At the WC level, trigonal InGa$_2$Al$_3$P$_6$ (space group P31m) (remark: doubtful: it includes the strain energy of another functional's geometry) shows an excess enthalpy over a mechanical mixture of P3m1 InAlP$_2$ and P3m1 GaAlP$_2$ of -4.945 meV/atom.

At the WC level, trigonal In$_2$GaAl$_3$P$_6$ (space group P31m) (remark: doubtful: it includes the strain energy of another functional's geometry) shows an excess enthalpy over a mechanical mixture of P3m1 InAlP$_2$ and P3m1 GaAlP$_2$ of -4.370 meV/atom.